First-principles data

Ni$_{20}$Zn$_{3}$P$_{6}$ (No. 225) / r2SCAN meta-GGA / absorptive part of the interband relative permittivity at 3 eV 11 / absorptive part of the interband relative permittivity at 5 eV 6.6